compound	symmetry	case	method	result
Hf2VPd9	P4/mmm	neutral Pd-on-Hf antisite, 24-atom cell, from the pure elements	GGA-PBEsol	formation enthalpy 2.98 eV
tetragonal LiAlO2 (lithium aluminate)	I41/amd	(110) slab, 6.9 Å film	LDA	CBM depth below vacuum 2.41 eV